DFT results

Calculations on the etch step *HfF + HF(g) → *HfF-F + H (on 1 O), where F is shared with Hf (HF splitting its H-F bond; once the site has reacted with 1 HF) on uncovered amorphous HfO2 surface (cell area 1.19 nm²) with r2SCAN+rVV10 (remark: one patch of a glass that a learned potential made) yield a r(Hf–F) for the newly formed bond, product of 2.12 Å.